Q: What does r2SCAN+rVV10 give for Rb₃AsSe₄ [No. 62]?
A: The rms displacement along one axis at 0 K (Rb) is 0.058 Å, the rms displacement along one axis at 0 K (As) is 0.043 Å and the rms displacement along one axis at 0 K (Se) is 0.053 Å.